Simulation summary

* the reaction CoH(PF3)* → Co(PF3)* + H* on Co/Si-terminated CoSi(100): harmonic transition-state theory on RPBE//rev-vdW-DF2 log10(k<sub>1</sub>/s⁻¹), forward step, T = 200 °C 8.4, log10(k<sub>1</sub>/s⁻¹), forward step, T = 300 °C 9.3, log10(k<sub>1</sub>/s⁻¹), forward step, T = 400 °C 9.9, log10 k<sub>b</sub> (s⁻¹ per site, unit coverages) at 300 °C 13.1
* AlN (P63mc), wurtzite structure, in tension along [2-1-10], other stresses relaxed: PBEsol (remark: the same calculation in r2SCAN missed its lab check) ideal tensile strength (first maximum of the true stress) 31.2 GPa